Calculated properties

hydroxylated α-cristobalite SiO₂(101) with 4.9 single silanols per nm², reaction O-Cr(C5H5)* + H2O → O-Cr(OH)* + CpH (co-reactant's ligand exchange; following O-H* + CrCp2 → O-Cr(C5H5)* + CpH; the grafted Cr is bonded to one O and one OH of the surface), 1.63 nm² supercell; transition-state theory on RPBE//r2SCAN+rVV10 (remark: r2SCAN+rVV10 missed its lab check on barriers; a lower path may exist); log10 of the reaction rate per free site in s⁻¹ from the gas at 1 Torr and 100 °C -8.9; log10 of the reaction rate per free site in s⁻¹ from the gas at 1 Torr and 200 °C -6.8; log10 of the reaction rate per free site in s⁻¹ from the gas at 1 Torr and 300 °C -5.5; log10 of the reaction rate per free site in s⁻¹ from the gas at 1 Torr and 400 °C -4.5; log10 k_ads→TS (k in s⁻¹) at 100 °C -3.4; log10 k_ads→TS (k in s⁻¹) at 200 °C -0.2
hydrogen-terminated Ge(110) surface, reaction GaCl3(g) + H* → GaCl2* + HCl(g) (exchange with a surface group; the two bonds swap partners) at a surface Ge atom, 1.36 nm² supercell; transition-state theory on HSE06-D3(BJ)//r2SCAN+rVV10 (remark: not checked against measurements); log10 of the reaction rate per free site in s⁻¹ from the gas at 1 Torr and 300 °C -2.9; log10 of the reaction rate per free site in s⁻¹ from the gas at 1 Torr and 400 °C -2.1; log10 of the reaction rate per free site in s⁻¹ from the gas at 1 Torr and 500 °C -1.5; log10 k_ads→TS (k in s⁻¹) at 300 °C 1.6; log10 k_ads→TS (k in s⁻¹) at 400 °C 3.4; log10 k_ads→TS (k in s⁻¹) at 500 °C 4.6